First-principles data

Calculations on HgZn3S4 in P3m1 with DFT (r2SCAN) (remark: doubtful) yield a mean electronic relative permittivity of 6.131 and a long-wavelength refractive index (mean over directions) of 2.476.

With DFT-PBEsol, we obtain for Cs₂PoI₆ in Fm3̄m a mean electronic relative permittivity of 5.514, a long-wavelength refractive index (mean over directions) of 2.348 and a birefringence (extraordinary less ordinary index) of 0.000.

With DFT-PBEsol, we obtain for InSnO₃ in P3̄1m (remark: doubtful) a mean electronic relative permittivity of 4.790 and a long-wavelength refractive index (mean over directions) of 2.189.

With DFT-PBEsol, we obtain for Zr₃Pt₄P₄ in I4̄2m (remark: doubtful) a mean electronic relative permittivity of 18.38 and a long-wavelength refractive index (mean over directions) of 4.287.

Calculations on Zn3InAlSe6 in R3 with DFT-PBEsol (remark: doubtful) yield a mean electronic relative permittivity of 7.264 and a long-wavelength refractive index (mean over directions) of 2.695.

Calculations on NaLi₃Nb₄O₁₂ in Im3̄m with AK13 yield a mean electronic relative permittivity of 5.414, a long-wavelength refractive index (mean over directions) of 2.327 and a birefringence (extraordinary less ordinary index) of 0.000.

With AK13, we obtain for Ba₂Sr₂SiGe in P4̄m2 a mean electronic relative permittivity of 8.431 and a long-wavelength refractive index (mean over directions) of 2.904.

With DFT-PBEsol, we obtain for α-NaCoO₂ (+1% strain along the [11̄00] axis, no transverse cell relaxation) (remark: doubtful) a mean electronic relative permittivity of 8.280 and a long-wavelength refractive index (mean over directions) of 2.877.

Calculations on SrMgTi₂N₄ in P4mm with DFT-PBEsol (remark: doubtful) yield a mean electronic relative permittivity of 9.649 and a long-wavelength refractive index (mean over directions) of 3.106.

With DFT-PBEsol, we obtain for KScBi₂O₆ in R3 (remark: doubtful) a mean electronic relative permittivity of 7.969 and a long-wavelength refractive index (mean over directions) of 2.823.

With AK13, we obtain for InSiTe₃ in C2/m (remark: doubtful) a mean electronic relative permittivity of 8.669 and a long-wavelength refractive index (mean over directions) of 2.944.

With DFT-PBEsol, we obtain for InAlS₃ in P6₃/mmc (-1% (101̄0) biaxial strain) (remark: doubtful) a mean electronic relative permittivity of 7.637 and a long-wavelength refractive index (mean over directions) of 2.764.

With AK13, we obtain for BaMg2Si2O7 in C2/c (+2% uniaxial strain along [100]) a mean electronic relative permittivity of 2.537 and a long-wavelength refractive index (mean over directions) of 1.593.

Calculations on BaPbTe₂ in P4/mmm with DFT-PBEsol (remark: doubtful) yield a mean electronic relative permittivity of 13.90 and a long-wavelength refractive index (mean over directions) of 3.729.

Calculations on RbGaP in C2/m with DFT-PBEsol (remark: doubtful) yield a mean electronic relative permittivity of 9.725 and a long-wavelength refractive index (mean over directions) of 3.118.

With DFT-PBEsol, we obtain for GeZr₃O₈ in P4̄m2 (remark: doubtful) a mean electronic relative permittivity of 6.036 and a long-wavelength refractive index (mean over directions) of 2.457.

Calculations on MgPbSSe in R3m (+2.4% uniaxial deformation along [0001]) with DFT-PBEsol (remark: doubtful) yield a mean electronic relative permittivity of 10.08 and a long-wavelength refractive index (mean over directions) of 3.175.

Calculations on Na₂CAs₂ in I4/mmm with DFT-PBEsol (remark: doubtful) yield a mean electronic relative permittivity of 6.629 and a long-wavelength refractive index (mean over directions) of 2.575.

Calculations on MgGa₂GeN₄ in Pmm2 with DFT-PBEsol (remark: doubtful) yield a mean electronic relative permittivity of 5.862 and a long-wavelength refractive index (mean over directions) of 2.421.

With DFT-PBEsol, we obtain for Ag₂AlInO₄ in P2/m (remark: doubtful) a mean electronic relative permittivity of 5.897 and a long-wavelength refractive index (mean over directions) of 2.428.

Calculations on Cs₂AgBiBr₆ in Fm3̄m (+3% (111) biaxial strain) with DFT-PBEsol yield a mean electronic relative permittivity of 5.348, a long-wavelength refractive index (mean over directions) of 2.313 and a birefringence (extraordinary less ordinary index) of -0.012.

Calculations on Al₃ScO₆ in R3̄ with DFT-PBEsol yield a mean electronic relative permittivity of 3.804, a long-wavelength refractive index (mean over directions) of 1.950 and a birefringence (extraordinary less ordinary index) of -0.024.

Calculations on KVN₂ in Fd3̄m with DFT-PBEsol (remark: doubtful) yield a mean electronic relative permittivity of 18.50 and a long-wavelength refractive index (mean over directions) of 4.301.

Calculations on Mg2Ge2P3As in C2 with DFT-PBEsol (remark: doubtful) yield a mean electronic relative permittivity of 10.29 and a long-wavelength refractive index (mean over directions) of 3.208.